Computed values

PBE run on SrSi2O2N2 (P21) finished: calculated density = 3.62 g/cc, decomposition energy (negative if stable) = -16 meV atom⁻¹, cohesive energy of the solid = 5.99 eV atom⁻¹ [experiment: SrSi2O2N2 (P1): density = 3.77 g/cm³ (Eu2+-activated phosphor)]
r2SCAN+rVV10 run on PbBiTh4N4 (P4/mmm) finished: E_form = -1.7 eV atom⁻¹